DFT results

| Formula | Case | Theory | Remark | Desorption energy (E_des) of the etch product [eV] |
|---|---|---|---|---|
| 5-coordinated surface site of FeF3 (01-12) | reaction FeBr* + 2 F* → Fe vacancy + FeF2Br(g) at a top Fe atom (originally bonded to 5 F), surface unit cell of 1.33 nm² | r²SCAN+rVV10 | not checked against measurements; a state may be metastable | 4.74 |
| (100)-oriented β-ZrF4 surface | reaction Zr(CH3CN)2* + 4 F* → Zr vacancy + ZrF4(CH3CN)2(g) at a top Zr atom (originally bonded to 6 F), surface unit cell of 1.54 nm² | r²SCAN+rVV10 | not checked against measurements | 4.73 |
| fluorinated monoclinic HfO2(-111), with 18.3 F per nm² | reaction Hf(OiPr)* + 3 F* → Hf vacancy + HfF3(OiPr)(g) at a top Hf atom (originally bonded to 6 F; already out on the surface, 6.3 Å from its lattice site), in a rebuilt form of the surface, 1.31 nm² cell | r²SCAN+rVV10 | not checked against measurements; a state may be metastable; the surface has many rebuilt forms, and lower ones may exist; the surface is metastable, as it has a lower form | 2.79 |
| (100) face of ZnCl2 in the δ phase | reaction Zn(OH)2* → Zn vacancy + Zn(OH)2(g) at a top Zn atom (originally bonded to 4 Cl), surface unit cell of 1.82 nm² | rev-vdW-DF2//r²SCAN+rVV10 | not checked against measurements; a state may be metastable | 3.15 |
| CuCl(110) | reaction CuBr* → Cu vacancy + CuBr(g) at a top Cu atom (originally bonded to 3 Cl), 1.60 nm² cell | ωB97M-V//r²SCAN+rVV10 | not checked against measurements; the whole slab distorted, so it may not be the real surface | 2.75 |
| MnCl2(10-14) | reaction Mn(acnac)2* → Mn vacancy + Mn(acnac)2(g) (acnac = 4-iminopent-2-en-2-olate) at a top Mn atom (originally bonded to 5 Cl), 1.58 nm² cell | HSE06-D3(BJ)//r²SCAN+rVV10 | not checked against measurements; a structure isn't fully relaxed; another spin state is close in energy | 3.02 |
| α-AlF3(01-12), five-coordinated site | reaction Al(OH)3* → Al vacancy + Al(OH)3(g) at a top Al atom (originally bonded to 5 F), surface unit cell of 1.92 nm² | RPBE//r²SCAN+rVV10 | not checked against measurements | 3.63 |
| fluorinated bixbyite Y2O3(111) with 3.1 F/nm² | reaction Y(NMe2)* + 2 F* → Y vacancy + YF2(NMe2)(g) at a top Y atom (originally bonded to 3 O and 3 F), surface unit cell of 1.94 nm² | RPBE//r²SCAN+rVV10 | not checked against measurements | 4.90 |
| SnF4(001) | reaction Sn(NMe2)4* → Sn vacancy + Sn(NMe2)4(g) at a top Sn atom (originally bonded to 6 F), 1.65 nm² cell | r²SCAN+rVV10 | not checked against measurements; a state may be metastable | 4.65 |
| α-PdCl2(110) | reaction Pd(Me2amd)2* → Pd vacancy + Pd(Me2amd)2(g) (Me2amd = N,N'-dimethylacetamidinate) at a top Pd atom (originally bonded to 4 Cl), 1.55 nm² cell | RPBE//r²SCAN+rVV10 | not checked against measurements | 1.01 |
| GaF3(01-12) with a single GaF3 unit added | reaction Ga(NMe2)* + 2 F* → GaF2(NMe2)(g) at the added Ga atom (originally bonded to 6 F), surface unit cell of 2.01 nm² | ωB97M-V//r²SCAN+rVV10 | not checked against measurements; a state may be metastable | 3.44 |
| amorphous HfF4 model | reaction Hf(Me2amd)2* + 2 F* → Hf vacancy + HfF2(Me2amd)2(g) (Me2amd = N,N'-dimethylacetamidinate) at a top Hf atom (originally bonded to 6 F), surface unit cell of 1.39 nm² | r²SCAN+rVV10 | not checked against measurements; a state may be metastable; one site of one small amorphous model | 3.55 |